Calculated properties

Compound  Symmetry  System  Method  Remark  WF [eV]
Hf1 O8 Ti1 V2  -  sheet  RPBE  -  6.13
In2AlAs2Sb  Imm2  (010) surface, 6.5 Å film  PBEsol  doubtful  4.67